DFT results

PBEsol on HSE06+D3(BJ) geometries predicts that an O dangling bond (backed by two Al) with F in place of the O (charge 0; 2.0 Å into the amorphous Al2O3 from the interface; nearest its centre are F at 0.0 Å, Al at 1.8 Å and Al at 2.0 Å) in a stack of amorphous Al₂O₃/monolayer MoS₂ stack (remark: atoms' shifts narrowly missed their lab check; one small model of the interface) has an initial-state O 1s binding-energy shift caused by the defect (one atom 3.1 Å from the defect's centre) of 0.10 eV, an initial-state Al 2p binding-energy shift caused by the defect (one atom 3.2 Å from the defect's centre) of 0.01 eV, an initial-state O 1s binding-energy shift caused by the defect (one atom 3.3 Å from the defect's centre, the lower in value of 2 sorts there) of -0.06 eV, an initial-state O 1s binding-energy shift caused by the defect (one atom 3.3 Å from the defect's centre, the higher in value of 2 sorts there) of 0.07 eV, an initial-state Al 2p binding-energy shift caused by the defect (one atom 3.3 Å from the defect's centre) of 0.06 eV and an initial-state Al 2p binding-energy shift caused by the defect (one atom 3.5 Å from the defect's centre) of 0.03 eV.
RPBE predicts that an ordered alloy with Sb substituting for 1 of 8 As atoms in gallium arsenide [F4̄3m] (neutral Ga8As7Sb cell of symmetry F-43m, in tension along [111], other stresses relaxed) has a true tensile stress (at 13.8% tensile strain) of 8.88 GPa, a true tensile stress (at 15% tensile strain) of 8.80 GPa, a true tensile stress (at 16.2% tensile strain) of 8.45 GPa and a true tensile stress (at 17.5% tensile strain) of 7.50 GPa.
ωB97M-V/SMD//B3LYP-D4 predicts that the fifth transition state in the aqueous cleavage of the Si-O bond of SiF3-OAl(OH)3⁻ (a cluster model of a silicate of Al) by HF (3 further explicit waters, etchant at 1 mol/L, associative path; at this point: Si-O breaks) has a Si-O Wiberg bond order (bond to the leaving group) of 0.06, an intrinsic atomic orbital charge on the central Si of 2.04 e and an intrinsic atomic orbital charge on the leaving O of -0.96 e.
r²SCAN on r²SCAN+rVV10 geometries gives the reaction B-N + HBr → B-Br + H-N of one molecule with one B-N bond in non-crystalline SiBCN with 8 atom % H (represented by Si₂₈B₂₄N₅₄C₈H₁₀) (at one 1.44 Å bond picked as typical, with the attacked B bonded to 2 N and 1 C, and the leaving N to 2 B and 1 Si at angles of 98° and 129° to the bond) (remark: the same calculation in r2SCAN+rVV10 missed its lab check on reaction energies; the glass is a bond-switching model; this glass's gap and easiest reactions may be those of defects; the attacked bond doesn't fully break) a reaction energy (from the free gas and the empty glass, negative if favourable) of 0.92 eV.